DFT results

We ran r²SCAN on aluminum substituting for ruthenium at the Σ9 (221)[1-10] symmetric tilt grain boundary in CsCl-type RuAl (Ru-site substitution 1.3 Å off the boundary plane, one antisite per 0.80 nm² of boundary) (remark: not checked against measurements) and found that its segregation energy from a substitutional site in bulk RuAl (negative if bound) is -0.70 eV.